Q: What does r2SCAN+rVV10 give for amorphous Hf76La14Al10 oxide (remark: a learned potential made the glass)?
A: The mean Born charge (Al) is 2.98 e, the mean Born charge (Hf) is 4.91 e, the mean Born charge (La) is 4.26 e and the mean Born charge (O) is -2.46 e.

Q: What does r2SCAN+rVV10 give for a-SnO₂-In₂O₃-MgO (molar ratio 59:20.5:20.5) (remark: a learned potential made the glass)?
A: The density is 6.213 g/cm³, the Young's modulus is 114.930 GPa, the mean coordination of the cations is 5.571, the mean bond length is 2.091 Å and the formation energy is -1.916 eV/atom.

Task: estimate the HSE06 result for a-Se₇₁Si₁₆As₁₃ (remark: a learned potential made the glass).
Answer: calculated gap without tail states 2.565 eV

Task: estimate the r2SCAN with HSE06's shift result for a-Hf₀.₄₇Zr₀.₄Al₀.₁₃O₁.₂₂N₀.₄₈ (remark: a learned potential made the glass).
Answer: calculated Tauc gap 3.652 eV and refractive index at 633 nm 2.298